DFT results

MoNbS2Se2 (P3m1), neutral vacancy on the molybdenum sublattice, 24-atom supercell, referenced to the pure elements | r2SCAN+D3(BJ)-ATM | E_f 5.51 eV
AgCu4Al5 (Cm), neutral silver antisite on the copper site (next to 2 Ag, 7 Al and 3 Cu), 30-atom supercell, referenced to the pure elements | r²SCAN (remark: doubtful: it includes the strain energy of another functional's geometry) | E_f 0.68 eV
ordered Sc0.4In0.2Al0.4N (R-3m), neutral vacancy on the nitrogen sublattice (next to 3 Al and 3 Sc), 40-atom supercell, referenced to the pure elements | GGA-PBEsol | E_f 3.56 eV
Mg2AgCuSb2 (R3m), neutral vacancy on the silver sublattice, 24-atom supercell, referenced to the pure elements | PBE+D3 (remark: doubtful: it includes the strain energy of another functional's geometry) | E_f 0.10 eV
Ti3PtSi4 (Pm), neutral vacancy on the titanium sublattice (site 2 of 3), 32-atom supercell, referenced to the pure elements | GGA-PBEsol | E_f 1.90 eV
NaGaO2 (R-3m), neutral vacancy on the oxygen sublattice, 28-atom supercell, referenced to the pure elements | SevenNet-l3i5 (machine-learned potential) | E_f 5.57 eV
InGa5N6 (Cm), neutral Ga vacancy (site 5 of 5), 36-atom cell, from the pure elements | GGA-PBEsol | E_f 7.51 eV
ordered Zr0.6Ti0.4N (R-3m), neutral native nitrogen interstitial, 40-atom supercell, referenced to the pure elements | PET-OMat-S (machine-learned potential) | E_f 3.39 eV